First-principles data

CaGePd (No. 194)
functional: GAM
remark: doubtful: it relaxed to a cell whose proportions differ from the given one's by over 8%
density of states within about 0.2 eV of the Fermi energy: 0.519 states/eV per atom

PdSi2V2 (No. 71)
functional: HSE06 hybrid DFT
min. optical phonon freq. at Γ (imag. as negative): 127.0 cm⁻¹

CsRhS2 (No. 71)
functional: r2SCAN meta-GGA
volumetric mass density: 4.253 g/cm³
average nearest-neighbor distance ⟨dNN⟩: 2.571 Å
cell parameter a: 5.324 Å
unit-cell edge length b: 7.138 Å
unit-cell edge length c: 12.32 Å
mean Rh–neighbor distance (4 nearest neighbors): 2.270 Å

ZrSiO4 (zirconium orthosilicate) (No. 119)
functional: DFT-LDA
remark: doubtful: it includes the strain energy of another functional's geometry
formation energy from the elements: -3.24 eV per atom
experiment: ZrSiO4 (zircon, I41/amd): formation enthalpy -2034.2 kJ/mol (298 K)

N2ScY (No. 164)
functional: GW (G₀W₀@HSE06)
calculated electronic band gap: 0.89 eV

Bi3O4Se2Y (No. 38), +1% biaxial strain in the (001) plane, other dimensions held
functional: r2SCAN meta-GGA
min. optical phonon freq. at Γ (imag. as negative): 29.05 cm⁻¹
mean clamped-ion dielectric constant: 9.093
orientationally averaged refractive index in the long-wavelength limit: 3.015

Bi2CaO6 (No. 162), -0.5% biaxial strain in the (0001) plane
functional: DSH
calculated electronic band gap: 4.07 eV

LaNiCuSi (P63mc), on the lattice of SrNiCuSi
functional: HSE06 hybrid DFT
calculated electronic band gap: 0.00 eV